First-principles data

Within DFT (LDA), the (100) face of tetragonal Cd5Se3Te2 in I-4m2 (film 4.4 angstroms in thickness) (remark: doubtful: it includes the strain energy of another functional's geometry) is found to have a surface energy of 0.3 J/m2.
Within DFT-r2SCAN, a neutral Pt(B) center in trigonal SrCaPt8B2 in P-31m (supercell size: 36 atoms, reference: pure elements) is found to have a formation energy of 3.4 eV.
Within PET-OMAD-S (machine-learned potential), a sheet of monoclinic AgCuS6 in C2/m (1-layer slab) (remark: doubtful: it includes the strain energy of another functional's geometry) is found to have a formation energy of 0.0 eV/atom.
Within vdW-DF3-opt2, the (010) face of monoclinic Ca3Ir2Ge4 in C2/m (film 8.6 angstroms in thickness) is found to have a density of states within about 0.2 eV of the Fermi level of 0.457 states/eV per atom.
Within DFT-HSE06, a neutral V(H) center in rhombohedral RbInBiH in R3m (32 atoms per supercell) is found to have a calculated gap between filled and empty levels of 0.139 eV, a net spin moment of the cell of 1 μB and a largest spin moment on one atom of 0.162 μB.
Within PET-OMat-S (machine-learned potential), Pb substituting for As (4-fold site) in Ca2Cu4GeAs3 in C222 (1 in 9) is found to have a substitution energy of 1.1 eV.
Within MS1, a neutral La(Ag) center in tetragonal La5Ag2Zn in I4/mcm (32 atoms per supercell) is found to have a density of states within about 0.4 eV of the Fermi level of 1.066 states/eV per atom.
Within HSE12s, the (11-20) surface of KBiSSe in R3m (6.2 Å film) is found to have a calculated smallest direct gap of 1.737 eV.
Within r²SCAN+SOC, a neutral Ti(Sc) center in tetragonal ScHf2Zr4Ti in P4/mmm (32 atoms per supercell) is found to have a density of states within about 0.4 eV of the Fermi level of 1.414 states/eV per atom.
tetragonal Ta2Al in I4/mcm was studied in DFT-r2SCAN, where its volume equals 17 Å³/atom.
Within DFT-HSE06, the (100) surface of SrPd2ZnAl in I-4m2 (4.2 Å film) (remark: doubtful: it includes the strain energy of another functional's geometry) is found to have a surface energy of 0.9 J/m2.
Within r²SCAN+D3(BJ)+SOC, an As(Ir) center (site 1 of 2) in orthorhombic TaIr in Pmma (on 1 of 12 sublattice sites) (remark: doubtful: it includes the strain energy of another functional's geometry) is found to have a substitution energy of 1.5 eV.